HfAuGa in P-6m2, (10-11) surface, ending in Ga over Hf and, on the other side, ending in Au over Hf by r2SCAN => mean surface energy γ 1.80 J m-2, half the trace of the mean surface stress tensor (tensile positive) 1.0 N/m
(100) trititanium pentoxide surface in P2/c, terminated by a half-occupied layer of O, with O and Ti beneath by r2SCAN+U => mean surface energy γ 1.17 J m-2, energy of filled surface states above the top of the valence band 0.16 eV, half the trace of the mean surface stress tensor (tensile positive) -1.0 N/m
(101) Cu2 O4 Sc1 surface in I41/a, O-terminated, with ScO beneath and, on the other side, O-terminated, with O and 3 Cu beneath by r2SCAN => mean surface energy γ 1.46 J m-2, energy of filled surface states above the top of the valence band 0.16 eV, half the trace of the mean surface stress tensor (tensile positive) 1.4 N/m
(101) Ba5 Ga2 In1 surface in I4/mcm, In-terminated, with Ba beneath and, on the other side, Ba-terminated, with Ga beneath by r2SCAN => mean surface energy γ 0.50 J m-2, half the trace of the mean surface stress tensor (tensile positive) 0.0 N/m
(001) Al6 Au1 Cu1 La2 surface in P4mm, La-terminated, with Al beneath and, on the other side, Cu-terminated, with 2 Al beneath by r2SCAN => mean surface energy γ 1.45 J m-2, half the trace of the mean surface stress tensor (tensile positive) 0.0 N/m
(33-1) Be2 Se3 Zn1 surface in Cc, Se-terminated, with ZnBe2Se2 beneath and, on the other side, ZnBe2Se2-terminated, with Se beneath by r2SCAN => mean surface energy γ 0.50 J m-2, unoccupied surface-state depth (Ec − Ess) 0.28 eV, half the trace of the mean surface stress tensor (tensile positive) 0.4 N/m
GdAl3 in R-3m, (01-12) surface, ending in Al over Gd and, on the other side, ending in 2 Al over GdAl by r2SCAN => mean surface energy γ 1.26 J m-2, half the trace of the mean surface stress tensor (tensile positive) 1.2 N/m
(210) As1 Bi1 Se1 surface in Pnma, terminated by a half-occupied layer of As1 Bi1 Se1, with As1 Bi1 Se1 beneath by r2SCAN+rVV10 => mean surface energy γ 0.55 J m-2, half the trace of the mean surface stress tensor (tensile positive) 0.1 N/m
Ba4InIrO8 in Cmmm, (041) surface, ending in BaO over 2 O and, on the other side, ending in BaO over In and 2 O by r2SCAN => mean surface energy γ 0.86 J m-2, half the trace of the mean surface stress tensor (tensile positive) 0.5 N/m
(10-1) Ni4 P4 Ti3 surface in Pm, P-terminated, with Ti beneath and, on the other side, TiP-terminated, with Ti beneath by r2SCAN => mean surface energy γ 2.08 J m-2, half the trace of the mean surface stress tensor (tensile positive) 1.0 N/m
(10-11) silver aluminum selenide surface in P3m1, terminated by a half-occupied layer of Ag, with Se beneath by r2SCAN => mean surface energy γ 0.29 J m-2, half the trace of the mean surface stress tensor (tensile positive) 0.6 N/m
(001) Ag2 S1 Sn1 Te3 Zn1 surface in Cm, terminated by a half-occupied layer of Ag, with 2 Te beneath and, on the other side, terminated by a half-occupied layer of Ag, with Te beneath by r2SCAN+rVV10 => mean surface energy γ 0.40 J m-2, half the trace of the mean surface stress tensor (tensile positive) -0.1 N/m
(010) Nd1 Rh1 Si2 surface in Cmcm, terminated by a half-occupied layer of Nd, with Rh beneath and, on the other side, terminated by a half-occupied layer of Nd, with Si beneath by r2SCAN => mean surface energy γ 1.81 J m-2, half the trace of the mean surface stress tensor (tensile positive) 2.4 N/m
(101) Ni1 Si3 Sr1 surface in I4mm, Si-terminated, with Ni beneath and, on the other side, Sr-terminated, with Si and Si beneath by r2SCAN => mean surface energy γ 1.21 J m-2, half the trace of the mean surface stress tensor (tensile positive) 1.6 N/m
(13-2) ordered AgTe1.5S0.5 surface in Cc, TeS2-terminated, with Ag4Te5 beneath and, on the other side, Ag4Te5-terminated, with TeS2 beneath by r2SCAN+rVV10 => mean surface energy γ 0.44 J m-2, half the trace of the mean surface stress tensor (tensile positive) 0.4 N/m
(20-1) Ag3 S2 Se2 Sn1 surface in C2, terminated by a half-occupied layer of Ag, with S beneath by r2SCAN+rVV10 => mean surface energy γ 0.47 J m-2, half the trace of the mean surface stress tensor (tensile positive) 0.0 N/m
(110) Si2 Te1 Zr5 surface in I4/mcm, Zr2Te2-terminated, with 2 Zr beneath and, on the other side, terminated by 2 Zr, with Si beneath by r2SCAN => mean surface energy γ 1.93 J m-2, half the trace of the mean surface stress tensor (tensile positive) 2.3 N/m
Y3SbO7 in Cmcm, (001) surface, ending in 2 O over YSb and, on the other side, ending in Y2O3 over 2 O by r2SCAN => mean surface energy γ 1.37 J m-2, unoccupied surface-state depth (Ec − Ess) 0.89 eV, half the trace of the mean surface stress tensor (tensile positive) 0.6 N/m
(001) C1 N1 Ti2 surface in P4/mmm, TiN-terminated, with TiC beneath and, on the other side, TiC-terminated, with TiN beneath by r2SCAN => mean surface energy γ 1.58 J m-2, half the trace of the mean surface stress tensor (tensile positive) 3.4 N/m
(001) Mo1 W5 surface in Cmmm, W2Mo-terminated, with 3 W beneath and, on the other side, terminated by 3 W, with W2Mo beneath by r2SCAN => mean surface energy γ 3.45 J m-2, half the trace of the mean surface stress tensor (tensile positive) 4.3 N/m
(10-11) As1 Ge1 P1 Zn1 surface in R3m, terminated by a half-occupied layer of Zn, with As beneath and, on the other side, terminated by a half-occupied layer of Zn, with P beneath by r2SCAN => mean surface energy γ 0.97 J m-2, half the trace of the mean surface stress tensor (tensile positive) 0.9 N/m
(101) Ni1 Pt4 surface in I4/m, Ni-terminated, with Pt beneath and, on the other side, Pt-terminated, with Pt and Pt beneath by r2SCAN => mean surface energy γ 1.95 J m-2, half the trace of the mean surface stress tensor (tensile positive) 1.6 N/m
NpCu4Al8 in I4/mmm, (110) surface, ending in 2 Cu over 2 Al and, on the other side, ending in 2 Al over 2 Al and NpCu2 by r2SCAN => mean surface energy γ 1.52 J m-2, half the trace of the mean surface stress tensor (tensile positive) 1.2 N/m
(102) Ga4 Mg1 Pt2 Sc1 surface in Amm2, terminated by a half-occupied layer of Mg, with Sc beneath and, on the other side, terminated by a half-occupied layer of Mg, with Ga beneath by r2SCAN => mean surface energy γ 1.31 J m-2, half the trace of the mean surface stress tensor (tensile positive) 0.5 N/m
(02-21) B6 Ca1 Ni12 surface in R-3m, Ca-terminated, with Ni2B beneath and, on the other side, Ni2B-terminated, with 2 Ni beneath by r2SCAN => mean surface energy γ 2.09 J m-2, half the trace of the mean surface stress tensor (tensile positive) 2.0 N/m
Y3HfN4 in Cmmm, (010) surface, ending in N over 2 Y and, on the other side, ending in YHfN2 over N by r2SCAN => mean surface energy γ 1.27 J m-2, half the trace of the mean surface stress tensor (tensile positive) 2.6 N/m
(011) As1 Be1 Ge1 P1 surface in I212121, As-terminated, with Be beneath and, on the other side, Be-terminated, with P beneath by r2SCAN => mean surface energy γ 1.29 J m-2, half the trace of the mean surface stress tensor (tensile positive) 1.4 N/m
(10-11) Al3 Co2 Fe3 surface in R3m, Fe-terminated, with Fe and Co beneath and, on the other side, Al-terminated, with Co, Al, Fe and Al beneath by r2SCAN => mean surface energy γ 2.39 J m-2, half the trace of the mean surface stress tensor (tensile positive) 1.8 N/m
(10-11) Ru1 Sc2 Zn3 surface in R-3m, Sc-terminated, with Zn beneath and, on the other side, RuZn2-terminated, with Sc beneath by r2SCAN => mean surface energy γ 1.59 J m-2, half the trace of the mean surface stress tensor (tensile positive) 0.8 N/m
(111) cubic Laves phase HoPt2 surface, terminated by a half-occupied layer of Ho, with Pt beneath and, on the other side, terminated by a half-occupied layer of Ho, with 3 Pt beneath by r2SCAN => mean surface energy γ 1.66 J m-2, half the trace of the mean surface stress tensor (tensile positive) 0.3 N/m
(10-11) Al1 Ba1 H1 Si1 surface in P3m1, H-terminated, with Al beneath and, on the other side, Si-terminated, with Ba beneath by r2SCAN => mean surface energy γ 1.08 J m-2, half the trace of the mean surface stress tensor (tensile positive) 0.5 N/m
BaSm2CoO5 in Immm, (013) surface, ending in CoO over O and, on the other side, ending in O over O and Sm by r2SCAN+U => mean surface energy γ 0.97 J m-2, half the trace of the mean surface stress tensor (tensile positive) 2.3 N/m